DFT results

With MS-B86bl, we obtain for a neutral Y vacancy in Y2Ir4RhB4 (space group Fmmm) (33-atom cell, from the pure elements) (remark: doubtful: it includes the strain energy of another functional's geometry) an E_form of 3.42 eV.
Calculations on a neutral tantalum-on-hafnium antisite defect (next to 2 Se and 4 Te) in monoclinic Hf2TaSe3Te3 (space group Cm) (27-atom supercell, elemental reference states) with PET-OMat-S (machine-learned potential) (remark: doubtful: it includes the strain energy of another functional's geometry) yield an E_form of 1.61 eV.